Computed values

intermetallic BaIr2Ga9 (space group #191) | r2SCAN | shear elastic modulus 49.7 GPa | modulus of elasticity 126 GPa | lateral contraction ratio ν 0.26 | volumetric mass density 8.28 g/cc | bulk modulus B 86.5 GPa | elastic anisotropy (universal index) 0.17
RbKMgH4 (rubidium potassium magnesium hydride) (space group #63) | r2SCAN | m_h* (∥ c) 1.2 mₑ | a-axis hole mass m_h,a 1.4 mₑ | effective mass of holes in the b direction 18 mₑ
LiCe4OS6 (space group P63mc) | r2SCAN | E_f -2.46 eV/atom
intermetallic Ca3Pt6Al2 (space group #229) | r2SCAN | total magnetic moment per atom 0.03 μB per atom
LaMnO4 (space group I41/amd) | r2SCAN+U | pressure derivative of the band gap 4.7 meV/GPa | calculated slope of E_g versus the natural logarithm of volume -0.50 eV | calculated derivative of the smallest direct gap with respect to ln V -0.72 eV | d ln M/d ln V 0.20 | bulk modulus B 107 GPa
CaCd2ZnO4 (calcium cadmium zinc oxide) (space group #10) | r2SCAN | n-type DOS effective mass 0.25 mₑ | conduction-band effective DOS at 300 K 3.1e+18 cm⁻³ | E_CB2 − E_CB1 4.28 eV | hole mass 1.1 mₑ | hole DOS mass m_dh 4.9 mₑ | 300 K effective density of valence-band states N_V 2.7e+20 cm⁻³
Rh2Ta9S6 (rhodium tantalum sulfide) (space group #189) | r2SCAN | ρλ figure of merit along the worst transport axis 86.7 ×10⁻¹⁶ Ω m²
Pu2Te4O11Cl2 (space group #2) | r2SCAN+U | Pu spin moment magnitude (with SOC) 3.34 Bohr magnetons
KAsH2 (space group Pmmn) | r2SCAN | minimum arsenic–hydrogen bond distance d_min 1.52 angstrom | minimum potassium–hydrogen bond distance d_min 2.87 angstrom
K2Ag3Cl8 (potassium silver chloride) (space group #123) | r2SCAN+rVV10 | volume per atom 25.3 Å³/atom
intermetallic Pd6Pt2Al (space group #136) | r2SCAN | imaginary dielectric function ε_2 (interband only) at 0.5 eV 100 | imaginary dielectric function ε_2 (interband only) at 0.75 eV 63 | imaginary dielectric function ε_2 (interband only) at 1 eV 43 | imaginary dielectric function ε_2 (interband only) at 1.25 eV 33 | imaginary dielectric function ε_2 (interband only) at 1.5 eV 28 | imaginary dielectric function ε_2 (interband only) at 2 eV 18
intermetallic SrCaLa2Co (space group #123) | r2SCAN | Sr 4d PDOS at E_F (states/eV/Sr atom) 0.71 | Ca 3d PDOS at E_F (states/eV/Ca atom) 0.41 | La 5d PDOS at E_F (states/eV/La atom) 0.82 | La 4f PDOS at E_F (states/eV/La atom) 0.082 | Co 3d PDOS at E_F (states/eV/Co atom) 0.38
SrMgN (space group Cmcm) | r2SCAN+rVV10 | Sr-site V_zz 10.3 ×10²¹ V/m² | electric field gradient asymmetry η at the strontium nucleus 0.55 | magnitude of the Sr quadrupole coupling constant 76.3 MHz | maximum strontium nuclear quadrupole resonance (NQR) frequency 12.4 MHz | Mg-site V_zz -1.82 ×10²¹ V/m² | electric field gradient asymmetry η at the magnesium nucleus 0.81
HfVSi2O7 (space group C2) | r2SCAN+U | ratio of bulk modulus to shear modulus 2.10 | longitudinal elastic wave velocity (v_l) 7.19 km s⁻¹ | shear-wave speed c_s 3.88 km s⁻¹ | average acoustic velocity 4.33 km s⁻¹ | Θ_D 569 K | κ_ph,min 1.6 W/(m K)
KMgVBr6 (potassium magnesium vanadium bromide) (space group #15) | r2SCAN+U+rVV10 | effective mass of holes in the b direction 8.8 mₑ | m_h at 11° to the (001) plane normal 9.2 mₑ | m_h* (11° from a) 13 mₑ
Zn4AsNBr2 (space group #82) | r2SCAN | E_f -0.49 eV/atom